Calculated properties

- trigonal AlAg6Y2 in P-3m1: r2SCAN absorption of a small sphere in water (400 to 700 nm) 36 μm²/μm³, absorption of a small sphere in water (700 to 1350 nm) 2.8 μm²/μm³
- orthorhombic Ga3YCa in Cmcm: r2SCAN absorption of a small sphere in water (400 to 700 nm) 17 μm²/μm³, absorption of a small sphere in water (700 to 1350 nm) 7.4 μm²/μm³
- tetragonal In5Ba2Ge3 in P-4m2: r2SCAN absorption of a small sphere in water (400 to 700 nm) 13 μm²/μm³, absorption of a small sphere in water (700 to 1350 nm) 3.3 μm²/μm³
- monoclinic Sn2Ir2Ba2N in C2/m: r2SCAN absorption of a small sphere in water (400 to 700 nm) 19 μm²/μm³, absorption of a small sphere in water (700 to 1350 nm) 8.5 μm²/μm³
- cubic MgAc2Yb in Fm-3m: r2SCAN absorption of a small sphere in water (400 to 700 nm) 13 μm²/μm³, absorption of a small sphere in water (700 to 1350 nm) 5.6 μm²/μm³
- LaNi8P2 in C2/m: r2SCAN absorption of a small sphere in water (400 to 700 nm) 19 μm²/μm³, absorption of a small sphere in water (700 to 1350 nm) 4.6 μm²/μm³
- rhombohedral Al2Au4CuMg in R-3m: r2SCAN absorption of a small sphere in water (400 to 700 nm) 13 μm²/μm³, absorption of a small sphere in water (700 to 1350 nm) 3.6 μm²/μm³
- 3R-CaGe2 in R-3m: r2SCAN absorption of a small sphere in water (400 to 700 nm) 7.0 μm²/μm³, absorption of a small sphere in water (700 to 1350 nm) 1.4 μm²/μm³
- rhombohedral SnRu3Sc4 in R-3m: r2SCAN absorption of a small sphere in water (400 to 700 nm) 14 μm²/μm³, absorption of a small sphere in water (700 to 1350 nm) 5.6 μm²/μm³
- tetragonal In2AgRh in P4/mmm: r2SCAN absorption of a small sphere in water (400 to 700 nm) 20 μm²/μm³, absorption of a small sphere in water (700 to 1350 nm) 5.5 μm²/μm³
- orthorhombic NiTa2S5 in Cmcm: r²SCAN+rVV10 absorption of a small sphere in water (400 to 700 nm) 11 μm²/μm³, absorption of a small sphere in water (700 to 1350 nm) 2.9 μm²/μm³
- Ag4Au8Si in Pmm2: r2SCAN absorption of a small sphere in water (400 to 700 nm) 31 μm²/μm³, absorption of a small sphere in water (700 to 1350 nm) 2.1 μm²/μm³
- tetragonal InRh5YAs2 in P4/mmm: r2SCAN absorption of a small sphere in water (400 to 700 nm) 16 μm²/μm³, absorption of a small sphere in water (700 to 1350 nm) 3.0 μm²/μm³
- orthorhombic WTi3 in Cmcm: r2SCAN absorption of a small sphere in water (400 to 700 nm) 14 μm²/μm³, absorption of a small sphere in water (700 to 1350 nm) 4.5 μm²/μm³
- hexagonal Zn3CuNi2Hf3 in P-62m: r2SCAN absorption of a small sphere in water (400 to 700 nm) 13 μm²/μm³, absorption of a small sphere in water (700 to 1350 nm) 5.7 μm²/μm³
- tetragonal ZnNi6Ta in P4/mmm: r2SCAN absorption of a small sphere in water (400 to 700 nm) 11 μm²/μm³, absorption of a small sphere in water (700 to 1350 nm) 2.4 μm²/μm³